First-principles data

HSE06 run on a Ga vacancy near the interface of SiO2 on the polar faces of GaN, 1.2 Å into the GaN from interface 2, the N face, (000-1), of GaN against SiO2, at a site bonded to 4 N (remark: one site in one model; a metastable level; the defect moves or rebonds away from this site; this method missed its lab check) finished: -1/-2 trap level above the GaN valence band edge = 1.80 eV, (-1/-2) charge transition level below the CBM of GaN = 1.41 eV, (-1/-2) charge transition level above the VBM of amorphous SiO2 = 2.86 eV, EC − Et (-1/-2, a-SiO2) = 4.61 eV
HSE06 run on oxygen vacancy near the HfO2/GaN(0001) interface, a-HfO2/GaN(0001) Ga-face, interface 1, 0.8 Å into the a-HfO2 (remark: one site in one model; a metastable level; includes a wider rearrangement of the stack; this method missed its lab check) finished: +1/0 trap level above the GaN valence band edge = 2.01 eV
TASK run on N vacancy with added OH near the interface of Si3N4 on the polar faces of GaN, a-Si3N4/GaN(0001) Ga-face, interface 1, 1.2 Å into the a-Si3N4 (remark: one site in one model; a metastable level in HSE06; the passivant doesn't stay bonded at the defect; the same calculation in HSE06 missed its lab check) finished: +2/+1 trap level above the GaN valence band edge = 2.31 eV, +1/0 trap level above the GaN valence band edge = 1.54 eV